Au4RhY5 (space group P4/mmm, #123), neutral yttrium vacancy (site 2 of 3), cell size N_atoms = 40 by GGA-PBEsol -> density of states within about 0.4 eV of the Fermi level 0.660 states/eV per atom
NdRhSi3 (space group I4mm), Ge substituting for Si (4-fold site), 16.7% Ge by TASK (remark: doubtful: the cells may be in different spin or electronic states, so their differences needn't come from the stated change) -> density of states within about 0.4 eV of the Fermi level 0.736 states/eV per atom, spin polarisation near the Fermi level 64.31 %, net spin moment of the cell 6.832 μB, largest spin moment on one atom 3.172 μB